Simulation summary

Calculations on the band of the Si-O stretch of OH bonded to Si (the lower in wavenumber of 2 such; 11 modes per cell) on OH/4H-SiC(0001) (1 ML, Si on-top sites) (1.0 nm² surface cell) with rev-vdW-DF2 (remark: an idealized termination) yield a harmonic wavenumber (intensity-weighted mean) of 819 cm-1.

Calculations on the band of the bend of OH bonded to Ga and Mo (one mode per cell) at the reacting site before the step O-H* + O-MoO2Cl* → (O)2MoO2* + HCl (earlier: MoO2Cl2 binds at O-H and loses Cl as HCl) on amorphous InGaZnO4 with a surface OH density of 6.9 nm⁻² (1.2 nm² surface cell) with r²SCAN+rVV10 (remark: such values missed their lab check in r2SCAN+rVV10; one small patch, and a learned potential made the glass) yield a harmonic wavenumber of 903 cm-1 and a harmonic wavenumber with D in place of H of 693 cm-1.

Calculations on the complex formed by a missing oxygen atom and an aluminum substitutional on lanthanum in hexagonal La2O3 (charge +1, at a 6-fold site of O, C1 but nearly Cs symmetry, local vibrational mode: the 3rd highest of 4, mostly of atoms other than the defect's Al) with RPBE at r²SCAN's lattice (remark: its lab check passed, but had no case like this) yield a harmonic wavenumber of 637 cm-1.

Calculations on the band of the Mo-Cl stretch of Cl bonded to Mo (mixed with the skeletal bend at Mo bonded to Cl and three O; one mode per cell) at the reacting site after the step O-H* + MoO2Cl2 → O-MoO2Cl* + HCl on Si0.5Ge0.5(100) with OH on the Si atom and H on the Ge atom of every dimer, alternating sides along the row (1.2 nm² surface cell) with rev-vdW-DF2 (remark: one random arrangement of the alloy; the product may have lower forms) yield a harmonic wavenumber of 443 cm-1.

With r²SCAN+rVV10, we obtain for the band of the antisymmetric Ru-O stretch of O bonded to three Ru (3 modes per cell) at the reacting site after the step RuO4 → RuO3* + O* on Ru(0001) with no preadsorbed species (1.0 nm² surface cell) (remark: such values missed their lab check in r2SCAN+rVV10; the product may have lower forms) a harmonic wavenumber (intensity-weighted mean) of 425 cm-1.

With r²SCAN+rVV10, we obtain for a loss peak (mostly the N-H stretch of weakly hydrogen-bonded NH bonded to two Si) in the infrared difference spectrum (after less before, reacting groups only, field normal to the surface, 20 cm-1 line width) of the step N-HfCl3* + NH3 → N-HfCl2(NH2)* + HCl (earlier: HfCl4 binds at N-H and loses Cl as HCl) on β-Si3N4(0001) with surface densities of 6.0 nm⁻² for NH2 and 6.0 nm⁻² for NH (1.5 nm² surface cell) (remark: such values missed their lab check in r2SCAN+rVV10; the product may have lower forms) a harmonic wavenumber of 3492 cm-1.

With rev-vdW-DF2, we obtain for the band of the antisymmetric Ge-O stretch of OH bonded to Ge (one mode per cell) at the reacting site before the step Ge-O-H* + HfCl4 → Ge-O-HfCl3* + HCl (earlier: GeCl4 binds at O-H and loses Cl as HCl, then H2O replaces the grafted group's Cl with OH, releasing HCl (three times)) on α-cristobalite SiO2(101) surface with 4.9 single silanol groups per nm² (1.6 nm² surface cell) (remark: such values missed their lab check in r2SCAN+rVV10) a harmonic wavenumber of 747 cm-1.

Calculations on the band of the bend of SiH bonded to Ge and two Si (2 modes per cell) at the reacting site after the step SiH2Cl2(g) → SiH2Cl* + Cl* (at two bonded surface atoms (bare Si and bare Ge)) on otherwise H-saturated Si(110) surface (1.3 nm² surface cell) with r²SCAN+rVV10 (remark: the product may have lower forms) yield a harmonic wavenumber (intensity-weighted mean) of 628 cm-1 and a harmonic wavenumber with D in place of H of 470 cm-1.

Calculations on the complex formed by a rhenium substitutional on molybdenum and a carbon substitutional on sulfur in 2H-MoS2 in No. 194 (2H polytype, at the measured lattice, charge 0, Cs symmetry, local vibrational mode: the 2nd highest of 3) with PBEsol yield a harmonic wavenumber of 597 cm-1.

Calculations on the band of the Mo-Cl stretch of Cl bonded to Mo (one mode per cell) at the reacting site after the step MoO2Cl2 → MoOCl2* + O* on Al(111) with no preadsorbed species (1.1 nm² surface cell) with rev-vdW-DF2 (remark: such values missed their lab check in r2SCAN+rVV10; the product may have lower forms) yield a harmonic wavenumber of 309 cm-1.

With r2SCAN, we obtain for the complex formed by a phosphorus substitutional on nitrogen and a manganese substitutional on gallium in wurtzite GaN (charge +1, Cs but nearly C3v symmetry, local vibrational mode: the highest of 3, mainly a stretch of Mn-P, in a phonon gap) (remark: its lab check passed, but had no case like this) a harmonic wavenumber of 458 cm-1.

With r2SCAN, we obtain for S on O's site next to a vacancy of Zn in wurtzite ZnO in P63mc (charge -2, Cs symmetry, local vibrational mode: the highest of 4 found about its light atoms, in a phonon gap) (remark: its lab check passed, but had no case like this) a harmonic wavenumber of 353 cm-1 and a harmonic wavenumber (³⁴S in place of ³²S at the defect's S) of 346 cm-1.

With rev-vdW-DF2, we obtain for the band of the symmetric C-H stretch of CH3 bonded to N (the higher in wavenumber of 2 such; 2 modes per cell) at the reacting site after the step Hf(NEtMe)4 → Hf(NEtMe)3* + NEtMe* on p(2×2) buckled-dimer reconstruction of clean Ge(100) (1.3 nm² surface cell) (remark: the product may have lower forms) a harmonic wavenumber (intensity-weighted mean) of 2893 cm-1.

Calculations on B on In's site next to interstitial H in zinc-blende InP in F-43m (charge -1, C3v symmetry, local vibrational mode: the 3rd highest of 7 found about its light atoms, 2-fold degenerate) with HSE06 at r²SCAN's lattice (remark: the defect has a further local mode, which wasn't calculated) yield a harmonic wavenumber (64-site cell, one k-point) of 560 cm-1.

Calculations on the band of the O-H stretch of hydrogen-bonded OH bonded to two Hf (one mode per cell) at the reacting site before the step O-H* + AlEt3 → O-AlEt2* + C2H6 on hydroxylated monoclinic HfO2(-111) with terminal and bridging OH densities of 2.3 and 2.3 nm⁻² respectively (1.3 nm² surface cell) with PBEsol (remark: such values missed their lab check in r2SCAN+rVV10) yield a harmonic wavenumber of 2689 cm-1.

Calculations on the complex formed by a phosphorus substitutional on selenium and a molybdenum substitutional on tungsten in 2H-WSe2 (2H polytype, at the measured lattice, charge -1, Cs symmetry, local vibrational mode: the 3rd highest of 4) with PBEsol yield a harmonic wavenumber of 330 cm-1.

Calculations on the band of the in-plane vibration of H bonded to three Ir (the higher in wavenumber of 2 such; one mode per cell) at the reacting site before the step OMe* + H* → MeOH (earlier: MeOH dissociates at a bond to H) on bare Ir(111) (1.0 nm² cell) with r²SCAN+rVV10 (remark: such values missed their lab check in r2SCAN+rVV10) yield a harmonic wavenumber of 719 cm-1 and a harmonic wavenumber with D in place of H of 509 cm-1.

With rev-vdW-DF2, we obtain for the band of the antisymmetric C-H stretch of CH3 bonded to three Mo (the lower in wavenumber of 2 such; one mode per cell) at the reacting site after the step NMe2* → NMe* + CH3* (earlier: NMe2 is adsorbed alone) on Mo(110) with no preadsorbed species (1.1 nm² surface cell) (remark: such values missed their lab check in r2SCAN+rVV10; the product may have lower forms) a harmonic wavenumber of 2683 cm-1.

Calculations on the complex formed by a missing aluminum atom and a nitrogen substitutional on oxygen in rhombohedral perovskite LaAlO3 (charge +1, C1 symmetry, local vibrational mode: the 2nd highest of 2, an asymmetric O-N-O stretch) with PBEsol at r²SCAN's lattice (remark: its lab check passed, but had no case like this) yield a harmonic wavenumber of 881 cm-1.

With HSE06 at r²SCAN's lattice, we obtain for the complex formed by a missing oxygen atom and an aluminum substitutional on silicon in tetragonal HfSiO4 in No. 141 (charge 0, Cs symmetry, local vibrational mode: the 2nd highest of 2, mainly a stretch of O-Al, in a phonon gap) (remark: its lab check passed, but had no case like this) a harmonic wavenumber of 820 cm-1.

Calculations on the complex formed by a missing indium atom and a silicon substitutional on gallium in CuAu-type In0.5Ga0.5As (In and Ga in alternate (001) planes (the real alloy is mostly random), charge 0, C1 symmetry, local vibrational mode: the 3rd highest of 3) with HSE06 at r²SCAN's lattice yield a harmonic wavenumber (64-site cell, one k-point) of 346 cm-1.

With r²SCAN+rVV10, we obtain for the band of the antisymmetric Hf-O stretch of O bonded to two Al and Hf (mixed with the skeletal bend at Al bonded to six O; the higher in wavenumber of 2 such; one mode per cell) at the reacting site after the step O-H* + (O)2HfCl2* → (O)3HfCl* + HCl (earlier: HfCl4 binds at O-H and loses Cl as HCl, then the grafted group loses Cl as HCl to another O-H) on hydroxylated α-Al2O3(0001), with 15.3 bridging OH per nm² (1.4 nm² cell) (remark: such values missed their lab check in r2SCAN+rVV10; the product may have lower forms; less sure, as it couples to atoms that were held) a harmonic wavenumber of 794 cm-1 and a harmonic wavenumber with D in place of H of 791 cm-1.

Calculations on the complex formed by the hydrogen interstitial and a magnesium substitutional on gallium in zinc blende GaAs (charge 0, Cs symmetry, local vibrational mode: the highest of 5, mainly a stretch of As-H) with r2SCAN (remark: the cell may be too small; rough, as the stretch pulls hard on its neighbours) yield a harmonic wavenumber of 2259 cm-1, a harmonic wavenumber (64-site cell, one k-point) of 2165 cm-1 and a harmonic wavenumber (D in place of the defect's H) of 1606 cm-1.

With r2SCAN, we obtain for the complex formed by a silicon substitutional on germanium and a hafnium substitutional on germanium in α-quartz GeO2 (charge 0, C1 symmetry, local vibrational mode: the 6th highest of 9, in a phonon gap) (remark: its lab check passed, but had no case like this) a harmonic wavenumber of 667 cm-1 and a harmonic wavenumber (³⁰Si in place of ²⁸Si at the defect's Si) of 660 cm-1.

With r²SCAN+rVV10, we obtain for the band of the antisymmetric Hf-Cl stretch of Cl bonded to Hf (one mode per cell) at the reacting site after the step HfCl4 → HfCl3* + Cl* on bare Co(0001) (0.8 nm² cell) (remark: such values missed their lab check in r2SCAN+rVV10; the product may have lower forms) a harmonic wavenumber of 351 cm-1.

With PBEsol, we obtain for the band of the O-H stretch of OH bonded to three Y (one mode per cell) at the reacting site after the step O-H* + MoO2Cl2 → O-MoO2Cl* + HCl on hydroxylated bixbyite Y2O3(111), with 3.1 bridging OH per nm² (1.9 nm² cell) (remark: such values missed their lab check in r2SCAN+rVV10; the product may have lower forms) a harmonic wavenumber of 3712 cm-1.

With rev-vdW-DF2, we obtain for the band of the S-H stretch of hydrogen-bonded SH2 bonded to Zn (the higher in wavenumber of 2 such; one mode per cell) at the reacting site after the step S-H* + SiMe3(NMe2) → S-SiMe3* + HNMe2 on zinc-blende ZnS(110), with one H2S for each top Zn, a third of them split into SH and H (1.2 nm² cell) (remark: the product may have lower forms) a harmonic wavenumber of 2024 cm-1.